Simulation summary

[hybrid DFT (HSE06)] oxygen vacancy in a stack of (010)-oriented monoclinic HfO2 between two Mo(110) electrodes, in m-HfO2, 9.1 Å from the outermost atomic plane of the electrode at interface 2, coordinated by 4 Hf, 9.4×10¹³ cm⁻² (remark: one site in one model; not checked against measurements): E_form (E_F = electrode Fermi level, μ referenced to molecular O2) = 6.47 eV, energy change on transferring O from this site to an interstitial site within the gate metal (negative if favorable) = 5.99 eV, interface segregation energy of O from this site, nearer interface (negative if favourable) = 1.75 eV
[r2SCAN ΔSCF on r2SCAN+rVV10 geometries] hydroxylated α-Al2O3(0001), with 15.3 bridging OH per nm², C atom (bonded to 3 C; 3.8 Å above the adsorbate-free surface's top heavy atom) of intact adsorbed Mg(EtCp)2, coverage 0.73 per nm² (remark: not checked against measurements; partly dissociated, with a bond stretched by over 18%): core-level C 1s binding-energy shift (relative to C bonded to 3 C and Mg in gaseous Mg(EtCp)2) = -3.11 eV, initial-state part of the C 1s shift (relative to C bonded to 3 C and Mg in gaseous Mg(EtCp)2) = -2.24 eV, final-state (screening) part of the C 1s shift (relative to C bonded to 3 C and Mg in gaseous Mg(EtCp)2) = -0.87 eV
[LAK on r2SCAN geometries] a-InGaO (In:Ga = 1:5), O atom (bonded to 3 Ga; 3.50 Å from the defect) at interstitial H (charge -1; as a hydroxyl; nearest metals In at 2.5 Å, Ga at 2.6 Å, Ga at 2.6 Å, In at 3.0 Å and Ga at 3.2 Å) (remark: such values missed their lab check; a learned potential made the glass; metals trap two of the electrons, and in HSE06 such forms are almost never as stable as charge +1): oxygen-17 quadrupolar coupling C_Q = 4.68 MHz
[DFT-LDA] zinc-blende-type ZnO alloyed with Na and Al at cation fractions of 8.33% and 8.33%, respectively, relaxed lattice parameters and positions (zero stress), one Zn40Na4Al4O48 SQS, no configurational averaging (remark: the same calculation in HSE06 missed its lab check): computed bandgap (counting any defect levels) = 0.74 eV
[r2SCAN molecular dynamics] reconstructed bare m-HfO2 (001) doped with S on O sites (11.4 nm⁻²), recoil ejection of S from the surface, 10.09 eV S recoil perpendicular to and away from the surface, site 1.84 Å below the outermost atom, 6 S–Hf surface bonds, cell area 1.06 nm², 0 K, one run: site-projected magnetic moment of the S (atomic spheres) at 6.99 fs = 0.00 μB, site-projected magnetic moment of the S (atomic spheres) at 14.35 fs = 0.00 μB, site-projected magnetic moment of the S (atomic spheres) at 21.02 fs = 0.00 μB, site-projected magnetic moment of the S (atomic spheres) at 30.2 fs = 0.00 μB, site-projected magnetic moment of the S (atomic spheres) at 41.37 fs = 0.00 μB, site-projected magnetic moment of the S (atomic spheres) at 52.92 fs = 0.43 μB
[TASK on r2SCAN geometries] MgZnO2 (Pmc2₁) containing 6.6×10²⁰ cm⁻³ F dopants on O sites (F occupancy of 1.56% of the O sites), ordered alloy, periodic array of neutral dopants, site beside 2 Mg and 2 Zn, at the undoped r2SCAN lattice, site symmetry m, no spin-orbit coupling (remark: not checked against measurements; another form is close in energy, and other methods may prefer it): number of free electrons per dopant atom = 1
[DFT (r2SCAN)] C substitution for Si at the Σ11 (113)[1-10] symmetric tilt GB in fluorite NiSi2, one solute per 0.72 nm² of boundary area (remark: not checked against measurements; the cut leaves faces that lie above the crystal's plain ones): free-surface segregation energy from its most stable form, off the lattice sites beside an empty Si site, in bulk NiSi2 (negative if bound) (solute left where the cleavage finds it) = -0.96 eV
[r2SCAN+rVV10 on rev-vdW-DF2 geometries] bare tetragonal SrTiO3(001), SrO-ended, ordered monolayer of the phosphonic acid C4H11O3P (R-PO(OH)2 → RPO3H* + H*, R = butyl, H* on a surface anion) (remark: not checked against measurements; a small difference, which magnifies errors; at one density or more, protons moved, so the layer isn't quite the equation's product): ΔE per added molecule (3.30 → 4.95 molecules/nm², ΔE < 0 favorable) = -2.6 eV
[DFT (r2SCAN)] amorphous Ga-Zn oxide (Ga:Zn = 1:1), O atom (bonded to 1 Ga and 2 Zn; 3.05 Å from the defect) at an O vacancy (charge 0; the missing O was bonded to 1 Ga and 3 Zn; nearest metals Zn at 1.6 Å, Ga at 1.6 Å, Zn at 1.8 Å, Ga at 3.0 Å and Zn at 3.0 Å) (remark: not checked against measurements; a learned potential made the glass; with the core hole its sign may differ): initial-state O 1s core-level shift (CLS) from the mean O binding energy in the defect-free film = -0.67 eV, initial-state ΔBE(O 1s) vs. the same atom without the defect = 0.01 eV
[hybrid DFT (HSE06)] diamond cubic Si (Fd-3m), Ge on Si's site next to Zn on Si's site, net spin 1 μB at charge -1 and 0 μB at charge -2 (remark: such values missed their lab check): E_rel (q = -1, from the q = -2 geometry) = 0.14 eV, mean number of phonons emitted (Huang–Rhys factor) on relaxing in charge state -1 from the charge -2 geometry = 6.3, effective phonon energy ħΩ in charge state -1, along the -1/-2 configuration coordinate = 22 meV, E_rel (q = -2, from the q = -1 geometry) = 0.18 eV, mean number of phonons emitted (Huang–Rhys factor) on relaxing in charge state -2 from the charge -1 geometry = 6.8, effective phonon energy ħΩ in charge state -2, along the -1/-2 configuration coordinate = 27 meV
[DFT (PBEsol)] Mo (Im-3m), P_Mo at a ⟨100⟩-type edge dislocation, ⟨100⟩(011) slip system, dislocation line along ⟨011⟩, one defect every 8.9 Å along the dislocation: shortest interatomic distance to P at the core = 2.43 Å, Löwdin Q(P), core site = -0.10 e, distance of the lowest-energy site from the dislocation core centre = 1.7 Å, excess Voronoi volume of its most stable site in the clean dislocation core = -6.2 %
[DFT (PBEsol)] HfO2 (polar orthorhombic, Pca2_1) co-doped with La on 3.12% and Y on 3.12% of cation sites, with charge-compensating vacancies on 1.56% of the O sublattice, relaxed lattice parameters and positions (zero stress), one Hf30LaYO63 SQS, no configurational averaging (remark: not checked against measurements): lattice constant a = 5.247 Å, cell parameter b = 5.034 Å, lattice parameter c = 5.075 Å
[RPBE ΔSCF on r2SCAN+rVV10 geometries] clean Ru(0001) surface, C atom (bonded to 3 H and C; one of 2 alike) of intact adsorbed SiMe3(NEt2), θ = 0.99 nm⁻² (remark: not checked against measurements; the hole is probably overscreened in this small cell; a charge-transfer final state, so the main line may lie higher): core-level C 1s binding-energy shift (relative to C bonded to 3 H and C in gaseous SiMe3(NEt2), after adding the adsorbate-free surface's work function) = 0.06 eV
[r2SCAN on HSE06 geometries] alpha-quartz GeO2, Y replacing Ge (Y_Ge), charge +2, spin 3/2, about C1 symmetry, nucleus: O with 1 Ge at 1.83 Å and 1 Y at 2.27 Å, 2.92 Å from the atom with the most spin (remark: a lower, rearranged state exists; a state with opposed spins is lower; the ground state is unsure; in a test radical the isotropic part was over 25% off the all-electron value): ¹⁷O isotropic hyperfine coupling constant = -30.2 MHz, uniaxial hyperfine constant b of the oxygen-17 nucleus (A∥ = a + 2b) = -39.8 MHz
[PBEsol on HSE06 geometries] monoclinic ZrO2 (P21/c), Cl-N pair (Cl_O–N_O), charge +1, spin 1/2, on the O site with 3 Zr at a mean 2.09 Å and the O site with 3 Zr at a mean 2.09 Å, about C1 symmetry, nucleus: Zr with 5 O at 2.04 to 2.24 Å, 1 N at 2.16 Å and 1 Cl at 2.63 Å, 2.16 Å from the atom with the most spin (remark: this charge is never the stable one; the isotropic part is numerically unsure by about 3 MHz; the isotropic part lacks core polarization): ⁹¹Zr Fermi contact term A_iso = 11.6 MHz
[HSE06 on r2SCAN+rVV10 geometries] Y-doped antipolar orthorhombic Pbca ZrO2 with 12.5% Y on the cation sites and 3.12% charge-compensating O vacancies on the O sites, polar-phase (001) in-plane lattice, ε_∥ = 0%, this phase in its lowest-energy epitaxial orientation, single quasirandom Zr28Y4O62 supercell (remark: not checked against measurements; a more distorted form of the stress-free polar phase is lower): energy difference from the polar Pca2_1 film, E − E_film(Pca2_1) = -12.8 meV per formula unit
[r2SCAN + one-dimensional multiphonon theory with HSE06 coupling] 4H-SiC (P63mc), vanadium replacing Si adjacent to the H interstitial, quasi-cubic Si site, spin moment 1 μB in charge state +1 and 2 μB in charge state 0 (remark: such values missed their lab check badly, and real capture can be far faster): hole capture cross-section σ_p at 300 K via direct multiphonon emission, defect charge q = 0 before capture = 4.1e-19 cm²
[binary-encounter-Bethe (BEB) theory on G0W0 levels//ωB97X-D3(BJ)] gaseous Hf(OMe)4(thf), name: tetramethoxo(tetrahydrofuran)hafnium (remark: not checked against measurements): electron-impact total ionization cross section (TICS) at 70 eV = 37.5 Å², electron-impact total ionization cross section (TICS) at 100 eV = 37.1 Å², electron-impact total ionization cross section (TICS) at 200 eV = 30.2 Å², electron-impact total ionization cross section (TICS) at 500 eV = 18.0 Å², electron-impact total ionization cross section (TICS) at 1000 eV = 11.0 Å²
[CCSD(T)//ωB97X-D3(BJ)] the gas-phase abstraction Ti(CH3)Cl3 + CH3 → Ti(CH3)Cl2 + CH3Cl (remark: the same calculation in ωB97M-V missed its lab check on activation energies; its basis overbinds saddles with such heavy atoms, so the barrier is probably too low): enthalpy of the doublet transition state relative to the separated reactants at 298 K = 66.9 kJ mol⁻¹
[r2SCAN+rVV10] β-ZrF4(100), ligand transfer F* + Al(CH3)2(OCH3) → OCH3* + AlF(CH3)2, which hands OCH3 to a top Zr atom (originally bonded to 6 F), 1.54 nm² cell (remark: not checked against measurements): energy of the most strongly bound state found relative to the separated reactants = -2.76 eV, ΔE (most strongly bound state found → separated products) = 2.11 eV
[r2SCAN ΔSCF on HSE06 geometries] Si3N4 on polar GaN surfaces, N atom (bonded to 4 Ga at 1.94 to 2.08 Å; 3.1 Å from the defect's centre; 6.0 Å into the GaN from the interface at the N face (000-1) of GaN) at an N vacancy (charge -1; 6.0 Å into the GaN from the interface at the N face (000-1) of GaN) in a stack (remark: atoms' shifts narrowly missed their lab check; one small model of the interface): N 1s binding energy shift with respect to the same atom without the defect = -0.46 eV
[r2SCAN ΔSCF on HSE06 geometries] In-terminated InAs(001)/HfO2 heterostructure, O atom (bonded to 1 Si at 1.68 Å and 2 Hf at 2.15 to 2.40 Å; bonded to the added Si; 1.3 Å into the amorphous HfO2 from the interface) at an In dangling bond (backed by two As and one O) with Si in place of the In (charge +1; spin moment 1 μB; 0.1 Å into the InAs from the interface) in a stack (remark: atoms' shifts narrowly missed their lab check; one small model of the interface; the mean of any spin-split line): O 1s binding energy shift with respect to the same atom without the defect = 1.35 eV
[HSE06+D3(BJ)] O vacancy near the interface of amorphous SiO2 on one-layer MoS2, interface 2, depth 3.5 Å into a-SiO2, 2 silicon neighbors (remark: one site in one model; a metastable level; includes a wider rearrangement of the stack; not converged with the cell's size; this method missed its lab check): +1/0 CTL referenced to the VBM of amorphous SiO2 = 2.77 eV, E_C − E_t (+1/0, a-SiO2) = 4.70 eV
[r2SCAN+rVV10] planar-constrained hexagonal h-Al0.67Sc0.33N with 16.7% of the cations replaced by Y, wz (0001) in-plane lattice, ε_∥ = +1%, 1 SQS, Al24Sc16Y8N48: N effective coordination number = 3.8, mean bond length at N sites = 2.001 Å